DFT results

ordered Si$_{0.5}$Ge$_{0.5}$ (#186), -3% isotropic strain within the (11-20) plane / GFN1-xTB (tight binding) / energy relative to the unstrained cell: 18.79 meV/atom / mean in-plane stress, positive in tension: -4.135 GPa
MnFe$_{4}$B$_{2}$P (#140), -4.5% isotropic strain within the (100) plane / CHGNet 0.3.0 (machine-learned potential) / energy relative to the unstrained cell: 15.87 meV/atom / mean in-plane stress, positive in tension: -5.772 GPa
SnPS$_{3}$ (#14), -0.75% isotropic strain within the (001) plane / DFT-PBE / energy relative to the unstrained cell: 0.331 meV/atom / mean in-plane stress, positive in tension: -0.255 GPa
Li-Sc-Ga compound LiSc$_{2}$Ga$_{2}$ (#127), +2.4% isotropic strain within the (100) plane / PET-OMat-S (machine-learned potential) / energy relative to the unstrained cell: 5.049 meV/atom / mean in-plane stress, positive in tension: 1.611 GPa
zinc-blende GaAs (F-43m), -2% uniaxial strain along [001] / MACE-MPA-0 (machine-learned potential) / energy relative to the unstrained cell: 1.758 meV/atom / uniaxial stress, positive in tension: -1.195 GPa
Sn$_{3}$STe$_{2}$ (#164), under uniaxial strain of -1% in the [0001] direction / SevenNet-0 (machine-learned potential) / energy relative to the unstrained cell: 0.234 meV/atom / uniaxial stress, positive in tension: -0.232 GPa
BCT-zinc monoxide, under uniaxial strain of +1% in the [001] direction / DFT-PBE / energy relative to the unstrained cell: 0.614 meV/atom / uniaxial stress, positive in tension: 1.227 GPa
Ru2Co4NiPt (P2/m), +1.5% biaxial strain in the (010) plane / MACE-MPA-0 (machine-learned potential) / energy relative to the unstrained cell: 7.041 meV/atom / mean in-plane stress, positive in tension: 5.879 GPa
SnSi7 (P3m1), -2% biaxial strain in the (0001) plane / PET-MAD-S 1.6 (machine-learned potential) / energy relative to the unstrained cell: 9.838 meV/atom / mean in-plane stress, positive in tension: -3.742 GPa
Ru-Rh compound Ru$_{11}$Rh (#38), -1.2% isotropic strain within the (010) plane / GFN1-xTB (tight binding) / energy relative to the unstrained cell: 5.832 meV/atom / mean in-plane stress, positive in tension: -5.887 GPa
indium gallium aluminum nitride (InGa$_{2}$Al$_{3}$N$_{6}$) (#156), -2.4% biaxial strain in (10-10), no Poisson relaxation / DFT-PBE / energy relative to the unstrained cell: 18.67 meV/atom / mean in-plane stress, positive in tension: -11.03 GPa
Ti-V compound Ti$_{7}$V (#187), +1% isotropic strain within the (0001) plane / MEAM (force field) / energy relative to the unstrained cell: 2.106 meV/atom / mean in-plane stress, positive in tension: 1.950 GPa
Ti-Co-Al compound Ti$_{3}$Co$_{2}$Al$_{2}$ (#12), +1.5% isotropic strain within the (001) plane / MACE-MPA-0 (machine-learned potential) / energy relative to the unstrained cell: 3.408 meV/atom / mean in-plane stress, positive in tension: 2.454 GPa
Fe-Pt-Ni compound Fe$_{6}$PtNi (#123), under uniaxial strain of -0.5% in the [100] direction / SevenNet-0 (machine-learned potential) / energy relative to the unstrained cell: 0.124 meV/atom / uniaxial stress, positive in tension: -0.634 GPa
Co-Pt-Ni compound Co$_{2}$Pt$_{3}$Ni (#12), -1.5% isotropic strain within the (001) plane / PET-OMat-S (machine-learned potential) / energy relative to the unstrained cell: 6.060 meV/atom / mean in-plane stress, positive in tension: -4.898 GPa
mercury monoxide (#154), under uniaxial strain of +0.75% in the [1-100] direction / r2SCAN+D3(BJ)-ATM / energy relative to the unstrained cell: 0.112 meV/atom / uniaxial stress, positive in tension: 0.284 GPa
barium titanium tin oxide (Ba$_{2}$TiSnO$_{6}$) (#123), under uniaxial strain of +2% in the [100] direction / PET-OMAD-S+D3(BJ) (machine-learned potential) / energy relative to the unstrained cell: 4.239 meV/atom / uniaxial stress, positive in tension: 5.155 GPa
barium strontium tin oxide (BaSr$_{2}$Sn$_{3}$O$_{9}$) (#123), +3% isotropic strain within the (001) plane / rigid-ion Morse (force field) / energy relative to the unstrained cell: 21.63 meV/atom / mean in-plane stress, positive in tension: 7.947 GPa
La2Zr2O7 (Fd-3m), +1.5% uniaxial strain along [001] / DFT-PBE / energy relative to the unstrained cell: 2.060 meV/atom / uniaxial stress, positive in tension: 3.087 GPa
monoclinic NaOH (P21/m), +2.25% biaxial strain in the (010) plane / DFT-PBEsol / energy relative to the unstrained cell: 1.649 meV/atom / mean in-plane stress, positive in tension: 1.418 GPa
hafnium(IV) silicate (#216), +1% isotropic strain within the (001) plane / SevenNet-l3i5 (machine-learned potential) / energy relative to the unstrained cell: 1.100 meV/atom / mean in-plane stress, positive in tension: 0.757 GPa
yttrium indium nitride (Y$_{3}$InN$_{4}$) (#166), under uniaxial strain of -2.4% in the [0001] direction / DFT (LDA) / energy relative to the unstrained cell: 7.556 meV/atom / uniaxial stress, positive in tension: -6.894 GPa
CdHgSe2 (P3m1), -0.75% uniaxial strain along [1-100] / DFT-PBE / energy relative to the unstrained cell: 0.218 meV/atom / uniaxial stress, positive in tension: -0.277 GPa
gallium monoselenide, 2D sheet, uniaxial strain ε$_{xx}$ = +0.5%, x ∥ shortest lattice vector / PET-MAD-S 1.6 (machine-learned potential) / energy relative to the unstrained cell: 0.165 meV/atom / uniaxial stress, positive in tension: 0.351 N/m
ordered W$_{0.5}$Mo$_{0.5}$ (#146), -3.6% biaxial strain in (10-10), no Poisson relaxation / EAM (force field) / energy relative to the unstrained cell: 87.02 meV/atom / mean in-plane stress, positive in tension: -24.48 GPa
Ag5In3Sb4 (Pmm2), +1.6% biaxial strain in the (001) plane / MACE-MPA-0 (machine-learned potential) / energy relative to the unstrained cell: 1.456 meV/atom / mean in-plane stress, positive in tension: 0.548 GPa
TeSe$_{11}$ (#5), -1.2% isotropic strain within the (001) plane / PBE+D3(BJ) / energy relative to the unstrained cell: 0.854 meV/atom / mean in-plane stress, positive in tension: -0.412 GPa
ordered Sn$_{0.75}$Si$_{0.25}$O$_{2}$ (#47), +2% isotropic strain within the (010) plane / rigid-ion Morse (force field) / energy relative to the unstrained cell: 12.51 meV/atom / mean in-plane stress, positive in tension: 8.738 GPa
ordered Sn$_{0.3}$Ge$_{0.4}$Si$_{0.3}$ (#160), applied [1-100]–[0001] shear of +1.8% / DFT-PBE / energy relative to the unstrained cell: 0.906 meV/atom / shear stress: 0.604 GPa
lithium calcium germanate (#121), -1.5% biaxial strain in (001), no Poisson relaxation / PW91 / energy relative to the unstrained cell: 4.618 meV/atom / mean in-plane stress, positive in tension: -4.101 GPa
magnesium cadmium zinc selenide (Mg$_{2}$CdZn$_{5}$Se$_{8}$) (#160), -3% biaxial strain in (0001), no Poisson relaxation / CHGNet 0.3.0 (machine-learned potential) / energy relative to the unstrained cell: 15.08 meV/atom / mean in-plane stress, positive in tension: -3.604 GPa
titanium vanadium silicide (Ti$_{3}$VSi$_{4}$) (#47), +3% isotropic strain within the (010) plane / MACE-MPA-0 (machine-learned potential) / energy relative to the unstrained cell: 8.125 meV/atom / mean in-plane stress, positive in tension: 1.865 GPa